one Se atom on free-standing pristine monolayer h-BN
functional: r2SCAN+rVV10
remark: bonds of the sheet break open; the atom probably desorbs more easily than it passes
zero-point correction to the barrier to pass through the sheet from where it lands: 0.02 eV

Si0.5Ge0.5(100)-(2×1) slab whose dimer atoms each carry one H, reaction Si-H* + AlMe3 → Si-AlMe2* + CH4 (ligand exchange on a hydrogen-ended surface), surface cell area 1.22 nm²
functional: transition-state theory on r2SCAN+rVV10
remark: not checked against measurements; one random arrangement of the alloy
log10 of the rate constant of crossing the barrier in s⁻¹ (from the adsorbed state, 300 °C): 4.6
log10 of the rate constant of crossing the barrier in s⁻¹ (from the adsorbed state, 400 °C): 5.8

wurtzite GaN with In on 16.7% of the cation sites, (0001) film at +1% biaxial strain, one quasi-random Ga40In8N48 cell, single domain
functional: PBEsol
remark: the same calculation in r2SCAN+rVV10 missed its lab check
piezoelectric constant d33,f of a clamped film (along its normal): 2.95 pm/V

low-density amorphous InGaZnO4 (4.75 g/cm³), Ga atom (bonded to 4 O; 3.25 Å from the defect) at an O vacancy holding two H (charge +2; as one H on metal and a hydroxyl; the missing O was bonded to 2 In, 1 Ga and 1 Zn; nearest metals Zn at 2.0 Å, Ga at 2.1 Å, In at 2.6 Å, In at 2.7 Å and Ga at 3.3 Å)
functional: r2SCAN
remark: not checked against measurements; a learned potential made the glass; without the cell's charged background, about 0.2 eV higher per unit of positive charge; with the core hole its sign may differ
initial-state Ga 1s binding-energy shift (relative to its element's mean in the defect-free film): -0.14 eV
initial-state Ga 1s binding-energy shift (relative to the same atom without the defect): 0.10 eV

aqueous-phase conversion of [VO2F(OH)]⁻ to [VO2F2]⁻ by HF with release of H2O
functional: ωB97M-V/SMD//B3LYP-D4 with 12 explicit outer waters
remark: not checked against measurements, and ωB97M-V/SMD's mean absolute error on binding constants is 1.8 log units
log10 of the equilibrium constant at 25 °C: 1.3
standard Gibbs energy of reaction at 25 °C: -7.7 kJ/mol

amorphous 2:3:1 indium-gallium-zinc oxide, In atom (neighbours O at 2.12, 2.20, 2.22, 2.25, 2.28 and 2.33 Å; nearest metal Zn at 3.15 Å; 4.9 Å from the defect) at an O vacancy (charge +1; the missing O was bonded to 2 In and 2 Ga; nearest metals In at 2.0 Å, In at 2.4 Å, Ga at 2.4 Å, Ga at 2.7 Å and Zn at 3.1 Å)
functional: HSE06 on r2SCAN geometries
remark: not checked against measurements; a learned potential made the glass; it may ionize in a larger cell; this method's Ga and In couplings were 30 to 70% too small in two measured radicals; the isotropic part lacks core polarization; this form is never the stable one in HSE06
isotropic ¹¹⁵In hyperfine coupling: 131 MHz
principal ¹¹⁵In hyperfine value (smallest in size): 129 MHz
principal ¹¹⁵In hyperfine value (middle in size): 129 MHz
principal ¹¹⁵In hyperfine value (largest in size): 133 MHz

clean (110) surface of molybdenum, surface Mo atom (bonded to 10 Mo, and to Cl and Ta of the adsorbate; level with the adsorbate-free surface's top heavy atom; one of 2 alike) beside intact adsorbed TaCl5, surface coverage 0.89 nm⁻²
functional: r2SCAN+rVV10
remark: at best metastable, as a reacted form is lower
shortest bond length Mo-Mo: 2.62 Å
longest bond length Mo-Mo: 3.20 Å
bond length Mo-Cl (to the adsorbate): 2.56 Å
bond length Mo-Ta (to the adsorbate): 2.68 Å

reaction [Pd(H2O)4]²⁺ + C3H2O4²⁻ ⇌ [Pd(C3H2O4)(H2O)2] + 2 H2O in aqueous solution, ligand, in any protonation state: malonate
functional: DLPNO-CCSD(T)/CBS//B3LYP-D4 plus ωB97M-V/SMD solvation with no outer waters
remark: the same calculation in ωB97M-V/SMD missed its lab check; the method's mean absolute error on like measurements is 9.5 log units
log10 of the binding constant at 25 °C: 28.5

the gas-phase dissociative electron attachment e⁻ + YI3 → YI2⁻ + I
functional: CCSD(T)//ωB97X-D3(BJ)
remark: not checked against measurements
thermochemical threshold energy at 0 K: 2.01 eV

a-Si3N4 with 4.3 NH2/nm² and 4.3 NH/nm², trichloro(cyclopentadienyl)hafnium adsorbed, 1.16 nm² surface unit cell
functional: transition-state theory on r2SCAN+rVV10
remark: not checked against measurements; one patch of a glass that a learned potential made; the slab has a lower form
Arrhenius activation energy of molecular desorption (250 °C): 1.35 eV
log10 of the prefactor of molecular desorption in s⁻¹ (250 °C): 19.7
log10 of the rate constant of molecular desorption in s⁻¹ (150 °C): 3.7
log10 of the rate constant of molecular desorption in s⁻¹ (250 °C): 6.7
log10 of the rate constant of molecular desorption in s⁻¹ (350 °C): 8.8
log10 of the rate constant of molecular desorption in s⁻¹ (450 °C): 10.3

a-HfO2 slab with 6.7 surface OH per nm², bis(ethylcyclopentadienyl)ruthenium adsorbed on a full inhibitor layer of aniline (bound by aniline + OH* → C6H6N* + H2O; 4.2 per nm²), in-plane cell area 1.19 nm², pressure of the gas 10 Pa
functional: transition-state theory on optB88-vdW//r2SCAN+rVV10
remark: not checked against measurements; one patch of a glass that a learned potential made; with estimated vibrations
log10 of the equilibrium fractional coverage by the intact molecule, ignoring reactions (250 °C): -5.5

pre-reaction complex of the gas-phase ligand exchange MoCl4 + SiH3N(CH3)2 → Mo(N(CH3)2)Cl3 + SiH3Cl, spin multiplicity 3
functional: ωB97X-D3(BJ)
entropy at 298 K and 1 bar relative to the separated reactants: -187.6 J/(mol K)
total Hirshfeld charge on the first reactant's atoms: -0.13 e
net spin population on the first reactant's atoms: 1.95

bare C54-phase TiSi2(001), N atom (bonded to N, and to Si and Ti of the surface) of intact adsorbed N2O, surface coverage 0.64 nm⁻²
functional: RPBE ΔSCF on r2SCAN+rVV10 geometries
remark: its lab check passed, but had no case like this; the thin slab distorts; the surface is metastable, as it has a lower form; at best metastable, as a reacted form is lower
core-level N 1s binding energy (from the Fermi level, calibrated to one measured line): 397.41 eV

amorphous InZnO_x (In/Zn = 1/1), O atom (bonded to 2 In and 2 Zn; 3.19 Å from the defect) at an O vacancy (charge 0; the missing O was bonded to 2 In and 3 Zn; nearest metals Zn at 1.7 Å, In at 2.0 Å, Zn at 2.2 Å, Zn at 2.6 Å and In at 2.6 Å)
functional: r2SCAN
remark: not checked against measurements; a learned potential made the glass; with the core hole its sign may differ
initial-state O 1s binding-energy shift (relative to its element's mean in the defect-free film): -0.02 eV
initial-state O 1s binding-energy shift (relative to the same atom without the defect): 0.26 eV

a-TiO2 slab with 4.1 surface OH per nm², reaction O-H* + Ru(tmm)(CO)3 → O-Ru(CO)3(tmm·H)* (Ru(tmm)(CO)3 = tricarbonyl(trimethylenemethane)ruthenium) at a full inhibitor layer of bis(dimethylamino)dimethylsilane (bound by SiMe2(NMe2)2 + H* → SiC4H12N* + C2H7N; 2.0 per nm²), in-plane cell area 1.46 nm², pressure of the gas 10 Pa
functional: transition-state theory on HSE06-D3(BJ)//r2SCAN+rVV10
remark: not checked against measurements; an unconfirmed saddle; one patch of a glass that a learned potential made; with estimated vibrations
Arrhenius activation energy of the reaction from the adsorbed state (250 °C): 1.46 eV
log10 of the rate constant of the reaction from the adsorbed state in s⁻¹ (250 °C): -1.6
log10 of the reverse rate constant in s⁻¹ (250 °C): 3.2
log10 of the forward rate per site in s⁻¹, ignoring the reverse reaction (250 °C): -9.6

Rh (Fm-3m, no. 225), scandium replacing rhodium at the 60-degree (1/2)⟨110⟩ dislocation, Burgers vector b = 1/2⟨110⟩, ξ = ⟨110⟩, glide on (111), linear defect density of 1 per 8.0 Å
functional: r2SCAN on PBEsol geometries
remark: this method missed its lab check in other metals
binding energy to the dislocation (positive if they attract): 0.65 eV